{"compound": "bixbyite Y₂O₃", "system": "gold hopping between interstitial positions, q=-1", "method": "r²SCAN", "3D migration barrier [eV]": 1.57}
{"compound": "PbB₄O₇", "space_group": "Pmn2₁", "system": "thallium at the lead position, growth conditions giving the lowest defect formation energy", "method": "r2SCAN with HSE06 band edges", "formation energy at the VBM for charge state +1 [eV]": 0.03, "formation energy at the VBM for charge state 0 [eV]": 1.12, "formation energy at the VBM for charge state -1 [eV]": 2.79}
{"compound": "ordered MgTe₀.₇₅S₀.₂₅", "space_group": "Pmn2₁", "system": "lithium at the magnesium position, 4b lattice site, (x, y, z) = (0.23, 0.68, 0.0), growth limit where this defect forms most easily", "method": "r2SCAN+rVV10 with HSE06 band edges", "remark": "further charges may be stable", "ΔHf (EF = E_VBM + Eg/2) [eV]": 0.24}
{"compound": "Ti₂HfSr₃O₉ (10-10)", "space_group": "P-3m1", "system": "outermost layer a half-occupied layer of O, subsurface SrTiO, 2 O and SrHfO, from the bulk band edges", "method": "r²SCAN", "VBM depth below vacuum [eV]": 6.69}
{"compound": "ZrSiO4", "space_group": "I41/amd", "system": "Al on Si's site next to N on O's site", "method": "r²SCAN", "energy of the lowest-lying structure found with net charge -2 and pair distance 3.32 Å, referenced to the closest pair [eV]": -0.60, "energy of the lowest-lying structure found with net charge -2 and pair distance 3.56 Å, referenced to the closest pair [eV]": -0.63, "energy of the lowest-lying structure found with net charge -2 and pair distance 4.01 Å, referenced to the closest pair [eV]": -0.49, "energy of the lowest-lying structure found with net charge -2 and pair distance 4.36 Å, referenced to the closest pair [eV]": -0.62}
{"compound": "Ta₂LaLi₂O₇ (101)", "space_group": "I4/mmm", "system": "outermost layer O, subsurface La", "method": "r²SCAN", "work function [eV]": 1.46}
{"compound": "SrCaGa2N2", "space_group": "P4mm", "system": "(100) surface, ending in half a plane of CaGaN over SrGaN", "method": "r²SCAN", "scalar surface stress ½ Tr f (positive if tensile) [N/m]": 0.3}
{"compound": "YFe2O4", "space_group": "R-3m", "system": "(01-15) surface, ending in Fe over O, O and Y", "method": "r²SCAN", "γ_surf [J/m^2]": 1.09}